[transition-state theory on ωB97M-V//r²SCAN+rVV10] amorphous HfO2 with 6.7 OH per nm², H2O adsorbed on a full inhibitor layer of pyrrole (bound by pyrrole + OH* → C4H4N* + H2O; 3.3 per nm²), 1.19 nm² cell (remark: r2SCAN+rVV10 missed its lab check on layers' densities and losses; one patch of a glass that a learned potential made): Arrhenius E_des for intact molecular desorption at 250 °C = 0.99 eV, decadic logarithm of the molecular desorption rate constant in s⁻¹ at 150 °C = 4.5, decadic logarithm of the molecular desorption rate constant in s⁻¹ at 250 °C = 6.8, decadic logarithm of the molecular desorption rate constant in s⁻¹ at 350 °C = 8.3, decadic logarithm of the molecular desorption rate constant in s⁻¹ at 450 °C = 9.4
[transition-state theory on HSE06-D3(BJ)//r²SCAN+rVV10] amorphous Si3N4, surface groups: 4.3 NH2/nm² + 4.3 NH/nm², tricarbonyl(trimethylenemethane)ruthenium adsorbed on a full inhibitor layer of butanal (bound by butanal → C4H8O*; 0.9 per nm²), 1.16 nm² cell (remark: not checked against measurements; one patch of a glass that a learned potential made; the slab has a lower form; with estimated vibrations): Arrhenius E_des for intact molecular desorption at 250 °C = 0.71 eV, decadic logarithm of the molecular desorption rate constant in s⁻¹ at 150 °C = 9.1, decadic logarithm of the molecular desorption rate constant in s⁻¹ at 250 °C = 10.7, decadic logarithm of the molecular desorption rate constant in s⁻¹ at 350 °C = 11.8
[transition-state theory on r²SCAN+rVV10] a-SiO2 with an OH site density of 4.1 sites/nm², (cyclopentadienyl)tris(dimethylamido)hafnium adsorbed on a full inhibitor layer of 1,2,4-triazole (bound by triazole + OH* → C2H2N3* + H2O; 3.4 per nm²), 1.45 nm² cell (remark: not checked against measurements; one patch of a glass that a learned potential made; the slab has a lower form; with estimated vibrations): Arrhenius E_des for intact molecular desorption at 250 °C = 0.80 eV, log10 of the prefactor of molecular desorption in s⁻¹ at 250 °C = 19.1, decadic logarithm of the molecular desorption rate constant in s⁻¹ at 150 °C = 9.6, decadic logarithm of the molecular desorption rate constant in s⁻¹ at 250 °C = 11.4, decadic logarithm of the molecular desorption rate constant in s⁻¹ at 350 °C = 12.7
[transition-state theory on optB88-vdW//r²SCAN+rVV10] a-Ta2O5 with an OH site density of 4.7 sites/nm², HfCl4 adsorbed on a full inhibitor layer of trimethoxy(propyl)silane (bound by Si(nPr)(OMe)3 + H* → SiC5H13O2* + CH4O; 1.6 per nm²), 1.27 nm² cell (remark: not checked against measurements; one patch of a glass that a learned potential made; the slab has a lower form; with estimated vibrations): Arrhenius E_des for intact molecular desorption at 250 °C = 1.51 eV, decadic logarithm of the molecular desorption rate constant in s⁻¹ at 150 °C = -0.8, decadic logarithm of the molecular desorption rate constant in s⁻¹ at 250 °C = 2.6, decadic logarithm of the molecular desorption rate constant in s⁻¹ at 350 °C = 4.9